DFT results

| formula | system | functional | remark | ⁶⁷Zn NQCC (C_Q) [MHz] | electric field gradient asymmetry parameter |
|---|---|---|---|---|---|
| amorphous InGaZnO4 of low density (4.75 g/cm³) | Zn atom (bonded to 4 O; 3.43 Å from the defect) at interstitial H (charge -1; as a hydroxyl; nearest metals Zn at 2.5 Å, In at 2.6 Å, Zn at 2.6 Å, In at 3.0 Å and Zn at 3.0 Å) | r2SCAN | such values missed their lab check; a learned potential made the glass; it may ionize in a larger cell; metals trap two of the electrons, and in HSE06 such forms are almost never as stable as charge +1 | 36.8 | 0.37 |